Calculated properties

Formula	Symmetry	Case	Functional	Remark	Mean electron effective mass [m_e]
trigonal Al₆GaInN₈	No. 156	-	DFT-PBEsol	-	0.37
trigonal TiBaAs₂O₈	No. 147	-	DFT-r2SCAN	doubtful	2.61
trigonal AlGa₄YAs₆	No. 156	-	DFT-r2SCAN	-	0.11
In4GaBAs6	C222	-	DFT-HSE06	-	0.04
rhombohedral Bi₂Pb₃Se₆	No. 166	-	mTASK	-	0.26
Zr2N2O	I4/mmm	-	TASK	doubtful	0.38
Sc2InYN4	R-3m	-	DFT-r2SCAN	-	0.42
MgZn3STe3	Pmm2	-	DFT-PBEsol	-	0.13
trigonal Be₃Zn₃Se₅Te	No. 156	-	DFT-PBEsol	-	0.15
In4Al4SbAs7	R3m	-	DFT-HSE06	doubtful: the gap is so narrow that the bands may be inverted	0.07
monoclinic Li₃ClIBr	No. 9	-	r2SCAN+SOC	-	0.42
Be4S3O	Amm2	-	DFT-r2SCAN	-	0.54
Na2HfBr6	C2/m	-	DFT-PBEsol	-	1.45
BeCuF4	P21/c	-	DFT-r2SCAN	doubtful: two programs disagree under PBEsol	7.77
orthorhombic PdRb₂OSe	No. 44	-	DFT (LDA)	-	0.90
rhombohedral potassium thioantimonite	No. 160	-	DFT (LDA)	-	0.74
KCuCl2	I-42d	-	HSE12+SOC	-	0.40
orthorhombic Pb₃S₂Se	No. 71	-	rSCAN	doubtful	0.16
monoclinic AlGaHgTe₂Se₂	No. 5	-	rMS-RPBEl	-	0.16
trigonal AlLiRb₂F₆	No. 164	-	DFT-PBEsol	-	0.52
monoclinic Zn₂CdRbCsO₄	No. 8	-	DFT-r2SCAN	-	0.34
rock-salt NaBr	Fm-3m	+2% uniaxial strain along [110]	LDA+SOC	-	0.30
orthorhombic AuLuOSe	No. 67	-	DFT-PBEsol	doubtful	0.88
Al2B3P4As	R3m	-	r2SCAN+D3(BJ)	-	0.39